{"compound": "Al7Ti3(1 1 0)", "space_group": "C2/m, no. 12", "system": "3.7 Å thick film", "method": "DFT-PBEsol", "calculated band gap [eV]": 0.0}
{"compound": "SiGe3C4", "space_group": "Amm2, no. 38", "method": "DFT-HSE06", "calculated band gap [eV]": 3.0}
{"compound": "GaBi3S3Te3", "space_group": "Pm, no. 6", "method": "r2SCAN50", "calculated band gap [eV]": 3.0}
{"compound": "Ni2BiSbP2", "space_group": "P21", "method": "DFT-HSE06", "calculated band gap [eV]": 0.0}
{"compound": "YbNi", "space_group": "Pnma, no. 62", "method": "HISS+SOC", "calculated band gap [eV]": 0.0}
{"compound": "Ta3Si(1 1 0)", "space_group": "I-4, no. 82", "system": "14.4 Å thick film", "method": "DFT-HSE06", "calculated band gap [eV]": 0.0, "experiment": "bulk Ta3Si (A15, Pm-3n): band gap 0 eV (a metal, no gap)"}
{"compound": "Nb2WMo", "space_group": "P4/mmm", "method": "DFT-HSE06", "calculated band gap [eV]": 0.0}
{"compound": "PbSnCo", "space_group": "P4/mbm, no. 127", "method": "DFT-PBEsol", "calculated band gap [eV]": 0.0}
{"compound": "Hg2Zn3Se2S2Te", "space_group": "Pm", "method": "mBJ", "calculated band gap [eV]": 0.8}
{"compound": "AgNiPt2(11-20)", "space_group": "R-3m, no. 166", "system": "8.2 Å thick film", "method": "HISS", "calculated band gap [eV]": 0.0}
{"compound": "Y2MgGeO6", "space_group": "R-3, no. 148", "method": "DFT-HSE06", "calculated band gap [eV]": 6.8}
{"compound": "NbPtPd4", "space_group": "Cmmm", "method": "DFT-HSE06", "calculated band gap [eV]": 0.0}
{"compound": "Sn2HfSc3C2(11-20)", "space_group": "P3m1, no. 156", "system": "5.0 Å thick film", "method": "HISS", "calculated band gap [eV]": 0.0}
{"compound": "Ni5Pd2Co2(1 0 0)", "space_group": "C2/m, no. 12", "system": "15.4 Å thick film", "method": "DFT-HSE06", "calculated band gap [eV]": 0.0}
{"compound": "Al6P2As3Sb", "space_group": "Pmm2", "method": "WC", "calculated band gap [eV]": 0.6}
{"compound": "PdRb2P2(1 0 0)", "space_group": "Cmcm, no. 63", "system": "6.5 Å thick film", "method": "DFT-PBEsol", "calculated band gap [eV]": 0.4}